compound & case & functional & remark & log k upper limit (base 10, k in s⁻¹) for total one-step unimolecular decomposition at 100 °C & log k upper limit (base 10, k in s⁻¹) for total one-step unimolecular decomposition at 200 °C & log k upper limit (base 10, k in s⁻¹) for total one-step unimolecular decomposition at 300 °C & log k upper limit (base 10, k in s⁻¹) for total one-step unimolecular decomposition at 400 °C & lower bound on the temperature at which the total one-step unimolecular decomposition rate reaches 0.01 s⁻¹ [°C] \\
\hline
gaseous cyclo[C(CH2CH3)CH2CH2CH2CH2CH] & 10 Pa in 100 Pa of N2 & unimolecular rate theory on r2SCAN-D4//PBE0-D3(BJ) & the same calculation in ωB97M-V missed its lab check on main-group rates; faster routes may be missing & -19.4 & -11.4 & -6.0 & -2.3 & 410 \\
gaseous Al(CH2CHCH2)(CH3)2 & N$_{2}$ bath gas at 100 Pa, reactant at 10 Pa & unimolecular rate theory on ωB97M-V//PBE0-D3(BJ) & this method missed its lab check on main-group rates & -13.2 & -7.6 & -4.0 & -1.4 & 375 \\